Q: What does optB86b-vdW give for neutral oxygen at an interstitial site (O_i) in Ni20Fe3B6 (No. 225) (29 atoms per supercell, pure elements as reference) (remark: doubtful: it includes the strain energy of another functional's geometry)?
A: The E_form is 2.08 eV.

Q: What does MS-PBEl give for a neutral Y vacancy (next to 2 As, 1 Ga and 3 Se) in Y6GaAs2Se3 (C2/m) (36-atom cell)?
A: The electronic density of states near the Fermi level (within about 0.4 eV) is 0.284 states/eV per atom.

Task: estimate the DFT (r2SCAN) result for a (100) slab of Ru3Nb (No. 139) (7.7-Å-thick slab).
Answer: average nearest-neighbour interatomic distance 2.610 Å, vertical distance between the film's topmost and bottommost nuclei 5.631 Å and min. internuclear distance 2.551 Å

Q: What does DFT (r2SCAN) give for Ga3InPd8Sr4 (No. 42)?
A: The volumetric mass density is 7.065 g/cm^3, the average nearest-neighbour interatomic distance is 2.721 Å, the lattice constant a is 8.798 Å, the b lattice parameter is 13.87 Å, the unit-cell edge length c is 11.76 Å and the average distance between In and its 6 nearest neighbours is 2.712 Å.

Q: What does SevenNet-l3i5 (machine-learned potential) give for CuSr2 (No. 12)?
A: The lowest optical-branch frequency at the BZ center (negative for an imaginary mode) is 51.16 cm⁻¹.

Task: estimate the DFT (PBEsol) result for CoRu4 (No. 166).
Answer: elastic stiffness coefficient c13 137.8 GPa, elastic stiffness coefficient c33 623.4 GPa, elastic stiffness coefficient c44 159.0 GPa, largest local spin magnetic moment μ_spin 1.222 μB, Voigt-Reuss-Hill Poisson ratio ν_VRH 0.250 and longitudinal sound velocity v_l (polycrystalline) 6.766 km/s

Task: estimate the DFT (PBEsol) result for a (11-20) film of KCuTe (about 11 Å thick (on the ordered crystal's own axes), with Na for the outermost K).
Answer: ionisation energy 4.44 eV

Q: What does DFT (r2SCAN) give for a neutral vacant gallium site (Va_Ga) (site 4 of 6) in Ga3PAs2 (No. 156) (36 atoms per supercell, pure elements as reference) (remark: doubtful: a missing or small moment may come from starting with too little spin, or none)?
A: The E_form is 3.58 eV.